First-principles data

Calculations on ordered Pd2In0.5Ga0.5Al2 (C2/m) (under 6 GPa) with PBEsol yield a lowest zone-center optical phonon frequency (negative if imaginary) of 57.61 cm⁻¹.
Calculations on HfCu2Rb2S4 (C222) (-1.5% uniaxial deformation along [001]) with PBEsol yield a lowest zone-center optical phonon frequency (negative if imaginary) of 52.49 cm⁻¹.
With PBEsol, we obtain for Au4SrP2 (R-3m) a lowest zone-center optical phonon frequency (negative if imaginary) of -71.07 cm⁻¹.
Calculations on ZrPbF6 (Fm-3m) with PET-MAD-S 1.6 (machine-learned potential) yield a lowest zone-center optical phonon frequency (negative if imaginary) of 16.62 cm⁻¹.
With r²SCAN, we obtain for SnPb2MgSe4 (C2/m) (under 3 GPa) a lowest zone-center optical phonon frequency (negative if imaginary) of 50.67 cm⁻¹.
Calculations on LuTeF (R-3m) with PBEsol yield a lowest zone-center optical phonon frequency (negative if imaginary) of 25.32 cm⁻¹.
Calculations on Ba4ZnCdAs4 (Cm) with PET-OMat-S (machine-learned potential) (remark: doubtful: this method may have relaxed the cell to another structure than the given one) yield a lowest zone-center optical phonon frequency (negative if imaginary) of 44.88 cm⁻¹.
With r²SCAN, we obtain for In2AlNAs2 (I-4m2) (-0.5% biaxial strain in the (001) plane) a lowest zone-center optical phonon frequency (negative if imaginary) of 71.57 cm⁻¹.